Calculated properties

DFT (r2SCAN) run on SiO2 (Fd-3m, no. 227) finished: G = 58 GPa, elastic modulus (E) = 154 GPa [measured: SiO2 (amorphous): shear modulus = 32 GPa (293 K), Young's modulus = 73 GPa (bulk)]
DFT (r2SCAN) run on TaB2 on an InAs(100) substrate finished: specific interface energy γi = 1.33 J m⁻²
r²SCAN+rVV10 run on Mo(110) on Y2SiO5(001) finished: interlayer distance at the interface = 2.31 Å
HSE06 + SOC run on In0.3125Ga0.6875As0.75Sb0.25/Al0.625Ga0.375As0.4375Sb0.5625, (001) orientation, at the in-plane lattice constant of InP finished: conduction band offset (second layer relative to the first layer) = 0.911 eV, valence band offset (first layer relative to the second layer) = 0.0809 eV, calculated band gap of the first layer = 0.495 eV, calculated band gap of the second layer = 1.49 eV